Computed values

Task: estimate the r2SCAN meta-GGA result for F on O's site in α-TeO2 (space group P41212).
Answer: distance between F and its nearest neighbor Te in the +1 charge state 1.97 Å, Δr(F) from the lattice site, q = +1 0.21 Å, distance between F and its nearest neighbor Te in the -1 charge state 2.14 Å and Δr(F) from the lattice site, q = -1 1.11 Å